Computed values

crystal	space group	case	method	remark	surface energy [J/m²]
Nb4V2C3	P31m	(10-10) surface, 13.7 Å film	HSE06	doubtful: it includes the strain energy of another functional's geometry	3.29
monoclinic IrNi5	Cm	(010) surface, 7.6 Å film	HSE06	doubtful: it includes the strain energy of another functional's geometry	1.89
tetragonal BaFeP	P4/nmm	(100) surface, 9.5 Å film	TM	doubtful: it includes the strain energy of another functional's geometry	1.14
SrLaCu2Sb2	P-3m1	(11-20) surface, 6.6 Å film	PBEsol	-	1.04